Computed values

SevenNet-l3i5 (machine-learned potential) predicts that ZrSi4C5 in I-4 has an enthalpy of formation of -0.2 eV atom⁻¹.